We ran rev-vdW-DF2 on the elementary step RuCl2(CO)3* → RuCl(CO)3* + Cl* on CH3-covered Ru(0001) with 3.9 preadsorbed CH3 per nm² (slab area 1.02 × 10⁻¹⁴ cm² per cell) (remark: this method missed its lab check on clean surfaces' barriers) and found that its transition-state level on the energy profile, with the gas-phase reactant as zero is -4.29 eV and its ETS(covered) − ETS(clean), both relative to the gas phase is 0.51 eV.
We ran RPBE//rev-vdW-DF2 on the reaction Rh(C2H4)2(acac)* → Rh(C2H4)2* + acac* on Rh(211) precovered with 7.9 O per nm² (1.78 nm² cell, acac: acetylacetonate) (remark: the barrier may be too high, as the path starts above the reactants' lowest state; the saddle has no imaginary mode on a rigid slab; the layer rearranges into a higher form than its reference, and a lower one may exist; any barrier to entering the layer is left out; DFT didn't follow the whole path) and found that its transition-state level on the energy profile, with the gas-phase reactant as zero is 2.89 eV.